Relaxed structures from a DFT study of atomic H adsorbed on Si-terminated PtSi(011) (axes b < a < c) precovered with 4.4 PF3 per nm²

They can include metastable forms and reference structures, such as a clean host or a free molecule. Learned potentials proposed many of the starting structures, and made any amorphous part.

A slab (F21HP7Pt48Si48), relaxed in rev-vdW-DF2 with the first 48 atoms held:
125
Lattice="13.2958 0 0 -5.9615 11.8844 0 0 0 25" pbc="T T F"
Si 6.135 1.099 6
Si 12.101 1.52 6
Si 1.321 4.07 6
Si 7.286 4.491 6
Si -3.494 7.041 6
Si 2.472 7.462 6
Si 4.988 10.012 6
Si -2.342 10.433 6
Pt 3.877 0.831 6.859
Pt 8.06 2.352 6.859
Pt -0.938 3.802 6.859
Pt 3.245 5.323 6.859
Pt 7.544 6.773 6.859
Pt -1.569 8.294 6.859
Pt 2.729 9.744 6.859
Pt 6.912 11.265 6.859
Pt 10.164 0.376 7.21
Pt 1.167 1.826 7.21
Pt 5.35 3.347 7.21
Pt 9.648 4.797 7.21
Pt 0.535 6.318 7.21
Pt 4.834 7.768 7.21
Pt -4.279 9.289 7.21
Pt 0.019 10.739 7.21
Si 7.906 0.108 8.069
Si 10.422 2.658 8.069
Si 3.091 3.079 8.069
Si 5.607 5.629 8.069
Si -1.723 6.051 8.069
Si 0.793 8.601 8.069
Si 6.758 9.022 8.069
Si -4.021 11.572 8.069
Si 4.608 0.151 9.099
Si 7.124 2.701 9.099
Si -0.206 3.122 9.099
Si 2.31 5.672 9.099
Si 8.275 6.093 9.099
Si -2.505 8.643 9.099
Si 3.461 9.065 9.099
Si 5.977 11.615 9.099
Pt 0.567 0.984 9.958
Pt 4.866 2.433 9.958
Pt 9.049 3.955 9.958
Pt 0.051 5.405 9.958
Pt 4.234 6.926 9.958
Pt 8.533 8.376 9.958
Pt -0.58 9.897 9.958
Pt 3.719 11.347 9.958
Pt 6.969 0.483 10.302
Pt 11.154 1.958 10.258
Pt 2.139 3.475 10.274
Pt 6.332 4.926 10.29
Pt -2.673 6.431 10.251
Pt 1.549 7.887 10.251
Pt 5.819 9.421 10.32
Pt -3.299 10.874 10.284
Si 2.897 1.308 11.035
Si -1.937 4.262 11.034
Si 6.537 7.241 11.033
Si -0.673 7.564 11.111
Si 1.762 10.197 11.082
Si 8.919 1.659 11.254
Si 4.095 4.612 11.26
Si 7.76 10.609 11.268
Si 9.259 7.585 12.227
Si -1.546 10.049 12.247
Si 4.483 10.517 12.238
Si -0.367 1.152 12.3
Si 5.627 1.605 12.263
Si 8.053 4.109 12.293
Si 0.77 4.59 12.258
Si 3.289 7.106 12.298
Pt 1.638 2.428 12.923
Pt 10.035 5.382 12.9
Pt 3.695 0.315 13.038
Pt 10.562 0.912 12.993
Pt 0.959 6.839 13.033
Pt 5.283 8.35 13.037
Pt 0.506 11.31 13.002
Pt -1.161 3.322 13.053
Pt 5.723 3.865 13.084
Pt 7.297 6.302 13.098
Pt -3.901 9.862 13.072
Pt 2.538 9.276 13.172
Pt -1.742 7.797 13.253
Pt 7.961 1.959 13.624
Pt 3.122 4.932 13.604
Pt 6.802 10.948 13.721
Si 7.542 8.597 13.928
Si 0.247 9.042 13.93
Si 2.807 11.495 14.134
Si 3.759 2.522 14.174
Si 10.054 3.289 14.237
Si -1.156 5.549 14.183
Si 5.189 6.139 14.219
Si 1.61 0.333 14.257
P 2.476 5.428 15.731
H 5.159 6.392 15.696
P 7.317 2.08 15.793
P 6.081 11.262 15.833
P 8.153 8.063 16.116
P 2.61 1.443 16.209
P -2.269 4.529 16.195
F 2.467 6.941 16.173
P -0.036 9.423 16.159
F 11.534 0.767 16.344
F 6.107 1.185 16.253
F 1.074 5.009 16.296
F 8.727 6.635 16.33
F 6.878 3.443 16.434
F 4.93 10.347 16.389
F -1.311 10.202 16.597
F 1.33 2.184 16.804
F -1.251 3.499 16.833
F 8.352 1.623 16.884
F 3.361 4.874 16.905
F -4.082 8.916 16.874
F 1.067 10.211 16.934
F -0.16 8.149 17.05
F 7.137 10.988 16.977
F 2.625 0.094 17.087
F -1.896 5.807 17.125
F 3.643 2.143 17.245
F 9.761 4.195 17.151
F 6.983 8.04 17.152

A slab (F21HP7Pt48Si48), relaxed in rev-vdW-DF2 with the first 48 atoms held:
125
Lattice="13.2958 0 0 -5.9615 11.8844 0 0 0 25" pbc="T T F"
Si 6.135 1.099 6
Si 12.101 1.52 6
Si 1.321 4.07 6
Si 7.286 4.491 6
Si -3.494 7.041 6
Si 2.472 7.462 6
Si 4.988 10.012 6
Si -2.342 10.433 6
Pt 3.877 0.831 6.859
Pt 8.06 2.352 6.859
Pt -0.938 3.802 6.859
Pt 3.245 5.323 6.859
Pt 7.544 6.773 6.859
Pt -1.569 8.294 6.859
Pt 2.729 9.744 6.859
Pt 6.912 11.265 6.859
Pt 10.164 0.376 7.21
Pt 1.167 1.826 7.21
Pt 5.35 3.347 7.21
Pt 9.648 4.797 7.21
Pt 0.535 6.318 7.21
Pt 4.834 7.768 7.21
Pt -4.279 9.289 7.21
Pt 0.019 10.739 7.21
Si 7.906 0.108 8.069
Si 10.422 2.658 8.069
Si 3.091 3.079 8.069
Si 5.607 5.629 8.069
Si -1.723 6.051 8.069
Si 0.793 8.601 8.069
Si 6.758 9.022 8.069
Si -4.021 11.572 8.069
Si 4.608 0.151 9.099
Si 7.124 2.701 9.099
Si -0.206 3.122 9.099
Si 2.31 5.672 9.099
Si 8.275 6.093 9.099
Si -2.505 8.643 9.099
Si 3.461 9.065 9.099
Si 5.977 11.615 9.099
Pt 0.567 0.984 9.958
Pt 4.866 2.433 9.958
Pt 9.049 3.955 9.958
Pt 0.051 5.405 9.958
Pt 4.234 6.926 9.958
Pt 8.533 8.376 9.958
Pt -0.58 9.897 9.958
Pt 3.719 11.347 9.958
Pt 6.969 0.483 10.301
Pt 11.154 1.958 10.258
Pt 2.139 3.475 10.274
Pt 6.332 4.926 10.29
Pt -2.673 6.431 10.251
Pt 1.549 7.887 10.251
Pt 5.819 9.421 10.32
Pt -3.3 10.874 10.285
Si 2.897 1.308 11.035
Si -1.937 4.261 11.034
Si 6.537 7.241 11.032
Si -0.673 7.564 11.111
Si 1.762 10.197 11.082
Si 8.919 1.658 11.254
Si 4.094 4.612 11.259
Si 7.76 10.609 11.268
Si 9.258 7.585 12.227
Si -1.547 10.049 12.247
Si 4.483 10.518 12.239
Si -0.368 1.152 12.299
Si 5.627 1.604 12.263
Si 8.053 4.108 12.292
Si 0.769 4.59 12.259
Si 3.288 7.106 12.297
Pt 1.637 2.428 12.923
Pt 10.034 5.383 12.899
Pt 3.694 0.314 13.038
Pt 10.562 0.912 12.994
Pt 0.958 6.839 13.033
Pt 5.282 8.351 13.039
Pt 0.505 11.309 13.002
Pt -1.161 3.323 13.054
Pt 5.722 3.863 13.084
Pt 7.296 6.301 13.095
Pt -3.902 9.861 13.073
Pt 2.537 9.276 13.172
Pt -1.743 7.796 13.252
Pt 7.96 1.958 13.623
Pt 3.121 4.932 13.604
Pt 6.801 10.947 13.721
Si 7.541 8.596 13.928
Si 0.245 9.041 13.931
Si 2.807 11.494 14.137
Si 3.757 2.522 14.173
Si 10.052 3.289 14.236
Si -1.158 5.549 14.184
Si 5.189 6.137 14.218
Si 1.609 0.333 14.258
P 2.473 5.432 15.729
H 5.159 6.388 15.695
P 7.31 2.079 15.79
P 6.084 11.269 15.832
P 8.133 8.053 16.122
F 6.099 1.183 16.244
P 2.612 1.445 16.209
P 11.019 4.533 16.194
F 2.47 6.947 16.169
P -0.037 9.417 16.162
F 11.556 0.781 16.342
F 1.067 5.023 16.292
F 8.672 6.612 16.343
F 6.869 3.44 16.432
F 4.922 10.37 16.393
F -1.315 10.191 16.6
F 1.336 2.193 16.804
F -1.251 3.517 16.842
F 8.341 1.62 16.884
F 3.352 4.876 16.907
F -4.082 8.885 16.876
F 1.061 10.21 16.938
F 7.14 10.983 16.974
F 2.623 0.098 17.09
F 9.755 4.185 17.15
F -1.926 5.821 17.117
F -0.156 8.143 17.052
F 3.649 2.143 17.242
F 6.963 8.062 17.159

A slab (F21HP7Pt48Si48), relaxed in rev-vdW-DF2 with the first 48 atoms held:
125
Lattice="13.2958 0 0 -5.9615 11.8844 0 0 0 25" pbc="T T F"
Si 6.135 1.099 6
Si 12.101 1.52 6
Si 1.321 4.07 6
Si 7.286 4.491 6
Si -3.494 7.041 6
Si 2.472 7.462 6
Si 4.988 10.012 6
Si -2.342 10.433 6
Pt 3.877 0.831 6.859
Pt 8.06 2.352 6.859
Pt -0.938 3.802 6.859
Pt 3.245 5.323 6.859
Pt 7.544 6.773 6.859
Pt -1.569 8.294 6.859
Pt 2.729 9.744 6.859
Pt 6.912 11.265 6.859
Pt 10.164 0.376 7.21
Pt 1.167 1.826 7.21
Pt 5.35 3.347 7.21
Pt 9.648 4.797 7.21
Pt 0.535 6.318 7.21
Pt 4.834 7.768 7.21
Pt -4.279 9.289 7.21
Pt 0.019 10.739 7.21
Si 7.906 0.108 8.069
Si 10.422 2.658 8.069
Si 3.091 3.079 8.069
Si 5.607 5.629 8.069
Si -1.723 6.051 8.069
Si 0.793 8.601 8.069
Si 6.758 9.022 8.069
Si -4.021 11.572 8.069
Si 4.608 0.151 9.099
Si 7.124 2.701 9.099
Si -0.206 3.122 9.099
Si 2.31 5.672 9.099
Si 8.275 6.093 9.099
Si -2.505 8.643 9.099
Si 3.461 9.065 9.099
Si 5.977 11.615 9.099
Pt 0.567 0.984 9.958
Pt 4.866 2.433 9.958
Pt 9.049 3.955 9.958
Pt 0.051 5.405 9.958
Pt 4.234 6.926 9.958
Pt 8.533 8.376 9.958
Pt -0.58 9.897 9.958
Pt 3.719 11.347 9.958
Pt 5.801 9.394 10.248
Pt 6.955 0.479 10.283
Pt 11.169 1.954 10.279
Pt 2.156 3.467 10.345
Pt 6.329 4.928 10.277
Pt -2.676 6.441 10.258
Pt 1.52 7.894 10.289
Pt -3.264 10.865 10.264
Si -1.916 4.277 11.045
Si 6.54 7.235 11.041
Si 2.892 1.291 11.075
Si 8.938 1.661 11.124
Si 1.716 10.198 11.053
Si 7.8 10.54 11.09
Si -0.718 7.576 11.247
Si 4.085 4.673 11.276
Si 5.602 1.628 12.242
Si 4.426 10.562 12.244
Si -0.392 1.154 12.272
Si 8.095 4.142 12.266
Si 0.773 4.581 12.271
Si 3.232 7.091 12.307
Si 9.253 7.567 12.256
Si -1.532 10.082 12.31
Pt 10.095 5.386 12.9
Pt 5.211 8.357 12.913
Pt 5.726 3.926 13.037
Pt -3.856 9.823 13.049
Pt 0.432 11.322 13.042
Pt 10.563 0.943 13.085
Pt 1.609 2.422 13.053
Pt -1.177 3.302 13.073
Pt 7.32 6.302 13.064
Pt 0.918 6.832 13.076
Pt 2.483 9.304 13.142
Pt 3.652 0.393 13.202
Pt 6.734 10.761 13.215
Pt 7.885 1.951 13.276
Pt -1.706 7.861 13.567
Pt 3.148 4.992 13.764
Si 2.685 11.622 13.947
Si 1.371 0.129 13.966
Si 3.902 2.666 13.99
Si 9.906 3.209 14.158
Si -1.1 5.465 14.231
Si 7.352 8.534 14.154
Si 0.34 9.109 14.19
Si 5.26 6.293 14.289
P -2.326 8.245 15.723
H 0.242 9.404 15.653
P 2.42 5.391 15.849
P 5.004 2.334 16.064
P 3.22 11.348 16.143
P 0.772 0.445 16.157
F 5.958 1.104 16.218
P 6.254 7.59 16.194
F -2.555 9.726 16.203
P 10.848 4.247 16.279
F -3.63 7.591 16.306
F 1.121 4.669 16.361
F 2.115 6.843 16.359
F 12.551 0.448 16.511
F 4.432 10.442 16.512
F 5.869 3.458 16.718
F -1.496 3.059 16.756
F 1.241 1.751 16.871
F 7.058 6.422 16.91
F -1.322 7.825 16.856
F 9.527 0.751 16.954
F 3.376 4.941 17.025
F 4.897 7.584 17.073
F 6.862 8.78 17.128
F 2.117 10.723 17.055
F 9.542 3.876 17.15
F -4.682 11.255 17.166
F 4.026 2.026 17.255
F -1.955 5.304 17.393

A slab (F21HP7Pt48Si48), relaxed in rev-vdW-DF2 with the first 48 atoms held:
125
Lattice="13.2958 0 0 -5.9615 11.8844 0 0 0 25" pbc="T T F"
Si 6.135 1.099 6
Si 12.101 1.52 6
Si 1.321 4.07 6
Si 7.286 4.491 6
Si -3.494 7.041 6
Si 2.472 7.462 6
Si 4.988 10.012 6
Si -2.342 10.433 6
Pt 3.877 0.831 6.859
Pt 8.06 2.352 6.859
Pt -0.938 3.802 6.859
Pt 3.245 5.323 6.859
Pt 7.544 6.773 6.859
Pt -1.569 8.294 6.859
Pt 2.729 9.744 6.859
Pt 6.912 11.265 6.859
Pt 10.164 0.376 7.21
Pt 1.167 1.826 7.21
Pt 5.35 3.347 7.21
Pt 9.648 4.797 7.21
Pt 0.535 6.318 7.21
Pt 4.834 7.768 7.21
Pt -4.279 9.289 7.21
Pt 0.019 10.739 7.21
Si 7.906 0.108 8.069
Si 10.422 2.658 8.069
Si 3.091 3.079 8.069
Si 5.607 5.629 8.069
Si -1.723 6.051 8.069
Si 0.793 8.601 8.069
Si 6.758 9.022 8.069
Si -4.021 11.572 8.069
Si 4.608 0.151 9.099
Si 7.124 2.701 9.099
Si -0.206 3.122 9.099
Si 2.31 5.672 9.099
Si 8.275 6.093 9.099
Si -2.505 8.643 9.099
Si 3.461 9.065 9.099
Si 5.977 11.615 9.099
Pt 0.567 0.984 9.958
Pt 4.866 2.433 9.958
Pt 9.049 3.955 9.958
Pt 0.051 5.405 9.958
Pt 4.234 6.926 9.958
Pt 8.533 8.376 9.958
Pt -0.58 9.897 9.958
Pt 3.719 11.347 9.958
Pt -2.678 6.431 10.242
Pt 6.966 0.493 10.343
Pt 11.142 1.958 10.281
Pt 2.145 3.46 10.318
Pt 6.34 4.931 10.267
Pt 1.555 7.885 10.276
Pt 5.798 9.405 10.253
Pt -3.275 10.861 10.278
Si 6.528 7.244 11.023
Si 1.727 10.203 11.049
Si 2.897 1.291 11.056
Si -1.927 4.265 11.052
Si -0.678 7.568 11.074
Si 7.797 10.538 11.12
Si 8.902 1.703 11.276
Si 4.092 4.653 11.255
Si 4.434 10.562 12.249
Si -0.399 1.151 12.261
Si 5.608 1.606 12.258
Si 8.09 4.112 12.301
Si 0.82 4.576 12.268
Si 3.263 7.117 12.309
Si 9.199 7.6 12.267
Si -1.574 10.089 12.268
Pt 10.06 5.393 12.885
Pt 5.229 8.376 12.939
Pt 1.646 2.401 13.048
Pt 5.724 3.887 12.991
Pt 7.283 6.301 13.037
Pt 3.645 0.367 13.142
Pt 10.535 0.968 13.059
Pt -1.112 3.313 13.076
Pt 0.943 6.836 13.078
Pt 0.43 11.346 13.091
Pt -1.762 7.795 13.173
Pt 2.448 9.306 13.16
Pt -3.881 9.82 13.154
Pt 6.731 10.785 13.257
Pt 3.127 4.965 13.652
Pt 7.955 2.058 13.764
Si 2.719 11.604 13.933
Si 1.371 0.148 13.977
Si 0.179 9.048 13.972
Si 3.904 2.644 14.072
Si -1.102 5.569 14.123
Si 7.397 8.537 14.176
Si 10.106 3.353 14.288
Si 5.244 6.287 14.278
H 4.131 2.415 15.528
P 2.496 5.205 15.801
P 7.31 2.407 15.886
P -0.671 9.331 16.122
P 3.421 11.02 16.069
P 1.044 0.495 16.206
P -2.243 4.728 16.156
P 6.338 7.526 16.22
F 1.176 4.506 16.293
F 4.078 9.625 16.283
F 6.779 3.792 16.388
F 2.248 6.637 16.396
F -2.152 8.944 16.422
F 6.184 1.484 16.48
F -0.332 1.028 16.704
F 7.447 6.556 16.8
F -0.631 10.746 16.785
F 10.358 0.037 16.887
F 2.006 1.504 16.913
F 3.461 4.656 16.915
F 9.659 4.867 16.942
F 8.391 2.154 17.011
F -1.538 3.577 17.003
F -1.603 5.938 17.049
F 6.684 8.838 17.11
F 2.233 10.9 17.09
F -4.74 11.131 17.127
F 0.066 8.489 17.211
F 5.163 7.118 17.261

A slab (F21HP7Pt48Si48), relaxed in rev-vdW-DF2 with the first 48 atoms held:
125
Lattice="13.2958 0 0 -5.9615 11.8844 0 0 0 25" pbc="T T F"
Si 6.135 1.099 6
Si 12.101 1.52 6
Si 1.321 4.07 6
Si 7.286 4.491 6
Si -3.494 7.041 6
Si 2.472 7.462 6
Si 4.988 10.012 6
Si -2.342 10.433 6
Pt 3.877 0.831 6.859
Pt 8.06 2.352 6.859
Pt -0.938 3.802 6.859
Pt 3.245 5.323 6.859
Pt 7.544 6.773 6.859
Pt -1.569 8.294 6.859
Pt 2.729 9.744 6.859
Pt 6.912 11.265 6.859
Pt 10.164 0.376 7.21
Pt 1.167 1.826 7.21
Pt 5.35 3.347 7.21
Pt 9.648 4.797 7.21
Pt 0.535 6.318 7.21
Pt 4.834 7.768 7.21
Pt -4.279 9.289 7.21
Pt 0.019 10.739 7.21
Si 7.906 0.108 8.069
Si 10.422 2.658 8.069
Si 3.091 3.079 8.069
Si 5.607 5.629 8.069
Si -1.723 6.051 8.069
Si 0.793 8.601 8.069
Si 6.758 9.022 8.069
Si -4.021 11.572 8.069
Si 4.608 0.151 9.099
Si 7.124 2.701 9.099
Si -0.206 3.122 9.099
Si 2.31 5.672 9.099
Si 8.275 6.093 9.099
Si -2.505 8.643 9.099
Si 3.461 9.065 9.099
Si 5.977 11.615 9.099
Pt 0.567 0.984 9.958
Pt 4.866 2.433 9.958
Pt 9.049 3.955 9.958
Pt 0.051 5.405 9.958
Pt 4.234 6.926 9.958
Pt 8.533 8.376 9.958
Pt -0.58 9.897 9.958
Pt 3.719 11.347 9.958
Pt 2.139 3.462 10.223
Pt 6.953 0.477 10.287
Pt 11.149 1.959 10.273
Pt 6.364 4.915 10.263
Pt -2.697 6.426 10.252
Pt 1.562 7.893 10.285
Pt 5.81 9.414 10.302
Pt -3.304 10.87 10.291
Si 2.875 1.301 11.047
Si -1.946 4.27 11.024
Si 6.526 7.241 11.032
Si -0.685 7.576 11.046
Si 4.123 4.599 11.076
Si 1.746 10.198 11.106
Si 8.896 1.661 11.25
Si 7.747 10.605 11.265
Si 9.242 7.574 12.25
Si 4.433 10.5 12.234
Si -0.426 1.153 12.286
Si 5.59 1.58 12.277
Si 8.014 4.113 12.313
Si 3.157 7.12 12.264
Si -1.572 10.022 12.271
Si 0.652 4.743 12.38
Pt 1.533 2.456 12.86
Pt 9.985 5.38 12.918
Pt 10.501 0.89 13.003
Pt 5.671 3.869 13.046
Pt 5.217 8.347 13.013
Pt 0.469 11.282 13.003
Pt 3.65 0.317 13.062
Pt -1.254 3.317 13.056
Pt 2.986 4.887 13.128
Pt 7.203 6.303 13.109
Pt -3.93 9.841 13.081
Pt -1.673 7.725 13.195
Pt 2.464 9.211 13.198
Pt 7.896 1.937 13.617
Pt 6.766 10.944 13.683
Si 7.485 8.591 13.912
Si 0.224 8.948 13.969
Si 3.657 2.609 14.08
Si 4.957 6.074 14.079
Si 2.749 11.47 14.13
Si 1.558 0.397 14.248
Si 9.97 3.253 14.25
Pt 0.85 6.576 14.18
Si -1.281 5.435 14.33
H 4.757 6.261 15.552
P 7.176 2.105 15.761
P 6.099 11.313 15.806
P 2.484 1.767 16.134
P 7.912 7.95 16.13
P -0.392 9.715 16.064
F 5.875 1.317 16.165
P 10.802 4.477 16.194
F -1.596 10.69 16.207
F 11.696 0.864 16.315
P 1.58 6.376 16.273
F 6.821 3.497 16.384
F 8.218 6.444 16.364
F 4.879 10.516 16.396
F 1.186 2.589 16.544
F 2.615 5.261 16.666
F 8.118 1.556 16.892
F -4.237 8.618 16.949
F 0.704 10.46 16.89
F 7.152 10.95 16.929
F -1.398 3.644 16.977
F -2.416 5.881 17.009
F 2.314 7.605 16.954
F 3.474 2.594 17.116
F 9.56 4.02 17.139
F 6.698 8.12 17.099
F -0.823 8.621 17.095
F 2.428 0.549 17.184
F 0.526 6.087 17.406

A slab (F21P7Pt48Si48), relaxed in rev-vdW-DF2 with the first 48 atoms held:
124
Lattice="13.2958 0 0 -5.9615 11.8844 0 0 0 25" pbc="T T F"
Si 6.135 1.099 6
Si 12.101 1.52 6
Si 1.321 4.07 6
Si 7.286 4.491 6
Si -3.494 7.041 6
Si 2.472 7.462 6
Si 4.988 10.012 6
Si -2.342 10.433 6
Pt 3.877 0.831 6.859
Pt 8.06 2.352 6.859
Pt -0.938 3.802 6.859
Pt 3.245 5.323 6.859
Pt 7.544 6.773 6.859
Pt -1.569 8.294 6.859
Pt 2.729 9.744 6.859
Pt 6.912 11.265 6.859
Pt 10.164 0.376 7.21
Pt 1.167 1.826 7.21
Pt 5.35 3.347 7.21
Pt 9.648 4.797 7.21
Pt 0.535 6.318 7.21
Pt 4.834 7.768 7.21
Pt -4.279 9.289 7.21
Pt 0.019 10.739 7.21
Si 7.906 0.108 8.069
Si 10.422 2.658 8.069
Si 3.091 3.079 8.069
Si 5.607 5.629 8.069
Si -1.723 6.051 8.069
Si 0.793 8.601 8.069
Si 6.758 9.022 8.069
Si -4.021 11.572 8.069
Si 4.608 0.151 9.099
Si 7.124 2.701 9.099
Si -0.206 3.122 9.099
Si 2.31 5.672 9.099
Si 8.275 6.093 9.099
Si -2.505 8.643 9.099
Si 3.461 9.065 9.099
Si 5.977 11.615 9.099
Pt 0.567 0.984 9.958
Pt 4.866 2.433 9.958
Pt 9.049 3.955 9.958
Pt 0.051 5.405 9.958
Pt 4.234 6.926 9.958
Pt 8.533 8.376 9.958
Pt -0.58 9.897 9.958
Pt 3.719 11.347 9.958
Pt 2.138 3.463 10.221
Pt 6.957 0.473 10.285
Pt 11.152 1.96 10.27
Pt 6.359 4.92 10.255
Pt -2.694 6.425 10.251
Pt 1.565 7.894 10.29
Pt 5.814 9.417 10.31
Pt -3.302 10.873 10.291
Si 2.879 1.304 11.045
Si -1.942 4.27 11.027
Si 6.507 7.242 11.049
Si -0.681 7.577 11.045
Si 4.122 4.603 11.099
Si 1.751 10.196 11.104
Si 8.899 1.659 11.249
Si 7.748 10.608 11.271
Si 9.262 7.575 12.247
Si 4.452 10.5 12.24
Si -0.418 1.152 12.29
Si 5.601 1.567 12.266
Si 8.036 4.114 12.309
Si 3.196 7.121 12.252
Si -1.565 10.022 12.275
Si 0.673 4.739 12.383
Pt 1.545 2.455 12.855
Pt 9.998 5.385 12.927
Pt 10.506 0.893 13.005
Pt 5.691 3.861 13.007
Pt 0.475 11.276 13.004
Pt 3.652 0.319 13.063
Pt -1.244 3.316 13.054
Pt 7.202 6.3 13.108
Pt 5.231 8.365 13.079
Pt -3.925 9.843 13.077
Pt 3.006 4.901 13.164
Pt -1.66 7.723 13.195
Pt 2.478 9.205 13.187
Pt 7.898 1.939 13.617
Pt 6.777 10.955 13.701
Si 7.503 8.599 13.912
Si 0.242 8.936 13.965
Si 3.67 2.609 14.07
Si 4.961 6.084 14.14
Si 2.753 11.467 14.121
Si 9.98 3.25 14.249
Pt 0.868 6.566 14.19
Si 1.565 0.406 14.26
Si -1.262 5.431 14.333
P 7.175 2.1 15.759
P 6.114 11.329 15.821
P 2.499 1.802 16.137
P 7.891 7.932 16.12
P -0.382 9.7 16.061
F 5.875 1.308 16.16
P 10.811 4.474 16.19
F -1.605 10.653 16.197
F 11.719 0.885 16.324
P 1.613 6.408 16.284
F 6.813 3.49 16.381
F 8.197 6.43 16.375
F 4.886 10.545 16.41
F 1.2 2.626 16.541
F 2.761 5.406 16.674
F 8.116 1.553 16.892
F -4.248 8.613 16.912
F 0.696 10.47 16.886
F 7.161 10.961 16.948
F -1.4 3.644 16.989
F -2.413 5.883 16.998
F 2.21 7.699 16.987
F 3.487 2.648 17.105
F 9.557 4.027 17.126
F 6.69 8.126 17.098
F -0.796 8.602 17.096
F 2.455 0.596 17.199
F 0.585 5.998 17.402
